DFT results

Calculations on a random mixed crystal of Y4.5Sc1.5WO12 (R-3) with r2SCAN yield a volume of 13.0 Å3/atom.